Computed values

With PBEsol ΔSCF on r2SCAN+rVV10 geometries, we obtain for a surface O atom (bonded to Si, and to Ga of the adsorbate; accepting an H bond from O; 0.4 Å below the adsorbate-free surface's top heavy atom) beside the adsorbed product of the step O-H* + GaEt3 → O-GaEt2* + C2H6 on α-cristobalite SiO2(101) with 4.9 single silanols per nm² (coverage 0.61 per nm²) (remark: its lab check passed, but had no case like this; the product may have lower forms) an E_B(O 1s) (adsorbate-free surface E_vac = 0, calibrated to one experimental line) of 536.43 eV and an oxygen 1s core-electron binding energy shift (ΔCEBE) from the same level in the substrate of -1.51 eV.
With PW6B95-D3(BJ)//ωB97X-D3(BJ), we obtain for the reactant complex of the gas-phase ligand exchange MoCp2Cl2 + AlH3 → MoHCp2Cl + AlH2Cl (singlet) (remark: not checked against measurements) a ΔH(298 K) relative to separated reactants of -115.1 kJ/mol.
Calculations on acid hydrolysis of the Si–O bond in the SiO2 cluster model SiF3-OSi(OH)3 by aqueous H3O⁺ (3 further explicit waters, etchant at 1 mol/L, an alternative to the lowest path found, associative path) with r2SCAN-D4/SMD//B3LYP-D4 (remark: this method missed its lab check; probably too high, as the hydronium must stay beside the bond) yield an effective activation Gibbs energy at 25 °C (maximum rise above the lowest preceding minimum, reactants included) of 71.8 kJ/mol.
With PBEsol on HSE06 geometries, we obtain for H_i–P_Si in zinc-blende Si0.5Ge0.5 (an ordered alloy, charge +1, spin 1/2, about C3v symmetry) (remark: this charge is never the stable one) a summed spin population Σρ(Ge) of 0.46 electrons, a summed spin population Σρ(H) of 0.11 electrons, a summed spin population Σρ(P) of 0.15 electrons and a summed spin population Σρ(Si) of 0.28 electrons.